- bare NiAl(110), ordered monolayer of the carboxylic acid C7H6O2 (R-COOH → RCOO* + ½ H2, R = phenyl): BEEF-vdW on rev-vdW-DF2 geometries (remark: this kind of calculation missed its lab check) packing density with the lowest energy per molecule (out of 3.46 and 4.33) 4.33 molecules/nm²
- fluorite CaF$_2$, interstitial F (F$_{\mathrm{i}}$), spin-polarized, total moment 1 μB at charge state 0 and 0 μB at charge state -1: HISS (remark: such values missed their lab check) vertical emission energy if radiative (electron capture at charge 0) 5.17 eV, vertical photoionization energy (electron release from charge -1) 10.24 eV, vertical emission energy if radiative (hole capture at charge -1) 0.36 eV, vertical photoionization energy (hole release from charge 0) 5.42 eV